Computed values

With r²SCAN+U, we obtain for FeBrF2 (C2221) a ΔHf of -1.88 eV/atom.
Calculations on W4Si8N16Se3 (No. 1) with HSE yield a calculated smallest valence-to-conduction band separation at the same k-point of 2.83 eV.